Simulation summary

Calculations on chalcopyrite SnZnAs₂ (under uniaxial strain of -2.4% in the [001] direction, other dimensions fixed) with PET-OMat-S+D3(BJ) (machine-learned potential) (remark: without LO-TO splitting) yield a maximum zone-center phonon frequency (no LO-TO splitting) of 251 1/cm.